- GeO2 with 45% SnO2, doped with 10^16 cm⁻³ Al, grown at 700 °C with anion share 0.3 and 10^−4 bar of hydrogen: VASP (PBEsol) (remark: hydrogen from H2 or its compound with the anion, whichever gives it the lower chemical potential) EF (T = 300 K) 0.959 eV, base-10 logarithm of the compensating charge per cubic centimeter 16.89, supersaturation Δμ -0.0922 eV
- aluminum-doped GeO2 with a dopant concentration of 10^15 cm⁻³, grown at 1050 °C with anion share 1 and a hydrogen partial pressure of 10^0 bar: our DFT code (r²SCAN) (remark: hydrogen from H2 or its compound with the anion, whichever gives it the lower chemical potential) EF (T = 300 K) 0.275 eV, base-10 logarithm of the compensating charge per cubic centimeter 12.82, solid solubility as log10(atoms/cm³) 20.54, supersaturation Δμ -2.42 eV